DFT results

r²SCAN+rVV10 gives a free-standing 6-cation-layer (0001) slab of hexagonal P-3m1 La2O3 (indexed on a 3.9 × 3.9 × 6.1 Å cell, 2×2 cell, bare, doped with 1 Lu for La per 53 Å² cell, dopants in the second cation layer) (remark: this method missed its lab check) a segregation energy from the film's middle (negative if favorable) of -0.165 eV per Lu.